Computed values

| compound | space group | case | functional | result |
|---|---|---|---|---|
| TlSe-type InGaTe2 | I4/mcm | Y substituting for In, 1 in 8 | DFT (PBEsol) | calculated gap between the highest occupied and lowest unoccupied levels 0.000 eV |
| In₂Pd₄Ti₃ZrSb₂ | #5 | - | r2SCAN meta-GGA | hole conductivity effective mass (directional harmonic mean) 0.861 m_0 |
| PtN₂O₂ | #166 | - | HSE06 hybrid DFT | calculated largest eigenvalue gap in the neighborhood of the Fermi level 3.324 eV; calculated gap between the highest occupied and lowest unoccupied levels 3.324 eV |
| Hf3Si2 | P4/mbm | Nb substituting for Hf (6-fold site), 8.33% Nb | r2SCAN+SOC | density of states N(E) averaged over approximately E_F ± 0.4 eV 0.588 states/eV per atom |